compound; system; functional; remark; shortest bond length Co-Co [Å]; longest bond length Co-Co [Å]; bond length Co-Al (to the adsorbate) [Å]
pristine Co(0001); "surface Co atom (bonded to 9 Co, and to Al of the adsorbate; level with the adsorbate-free surface's top heavy atom; one of 3 alike) beside reacted AlMe3 (split into CH3Al (on Co) and 2 × CH3 (on Co)), coverage = 1.19/nm2"; r2SCAN+rVV10; other products may be lower; 2.39; 2.50; 2.42